compound; symmetry; system; functional; result
AlGaBaSe4; P4/nbm; -; HSE06; "ε_∞ 5.10; refractive index 2.26; birefringence 0.190; sub-bandgap reflectance 0.149; electronic polarizability 27.6 Å³ per formula unit"
Sn3Ca2O8; P6_3mc; -; r2SCAN; "root-mean-square displacement of Ca along one axis at 298 K 0.087 Å; root-mean-square displacement of Sn along one axis at 298 K 0.072 Å; root-mean-square displacement of O along one axis at 298 K 0.088 Å"
GaAgTeS; Cc; electron carriers; r²SCAN + SOC; "peak thermoelectric power factor per relaxation time at 300 K 1.4 ×10¹⁰ W/(m K² s); peak thermoelectric power factor per relaxation time at 600 K 3.8 ×10¹⁰ W/(m K² s); peak thermoelectric power factor per relaxation time at 900 K 7.2 ×10¹⁰ W/(m K² s)"
Ge2B2O5; P1; -; r2SCAN; "refractive index n for polarisation along θ = 69° from z, φ = −117° from x 1.884; refractive index n for polarisation along θ = 82° from z, φ = −24° from x 1.914; refractive index n for polarisation along θ = 22° from z, φ = 86° from x 1.930"
Ba2Sr2Bi2Se; I4/mmm; -; r²SCAN and r²SCAN+rVV10; "ε_∞ 9.27; refractive index 3.04; birefringence 0.156; sub-bandgap reflectance 0.256; electronic polarizability 51.2 Å³ per formula unit; ω_LO,max 266 cm^-1"
ScCl3; R-3; T = 600 K; r²SCAN+rVV10; "size of cubic forces relative to harmonic forces in per cent for classical thermal motion 27; % of heat-carrying phonon scattering from 4ph processes 27; coherence contribution to lattice thermal conductivity in percent 19"
Y2CaTe2Se2; P2/m; -; r²SCAN+rVV10; "maximum phonon wavenumber 258 cm^-1; zone-center wavenumber ν_LO of the highest longitudinal mode 258 cm^-1; phonon band center 130 cm^-1; Debye temperature from the mean lattice vibrational frequency 249 K; maximum phonon gap 0 cm^-1; phonon zero-point energy E_ZP 24.1 meV atom⁻¹"
LaRbSe2; R-3m; -; r²SCAN+rVV10; "E above hull 0.0 meV atom⁻¹; cohesive energy E_c 4.70 eV atom⁻¹; density 4.72 g/cm^3"
O1-NiO2; P-3m1; -; r²SCAN+U+rVV10; "average on-site force constant of Ni 611 N/m; average on-site force constant of O 285 N/m"
Ba2NiZrS5; Cmc21; at 300 K; r²SCAN+rVV10; "frequency below which phonons contribute 50% of κ_L in 100 nm grains 51 cm^-1; frequency below which phonons contribute 90% of κ_L in 100 nm grains 111 cm^-1"
cubic antiperovskite Sr3PN; -; -; r²SCAN+rVV10 and r²SCAN; averaged LO-phonon energy E_LO 35 meV
InGeSbO6; P4_2nm; -; r2SCAN; "average on-site force constant of In 320 N/m; average on-site force constant of Ge 363 N/m; average on-site force constant of Sb 556 N/m; average on-site force constant of O 252 N/m"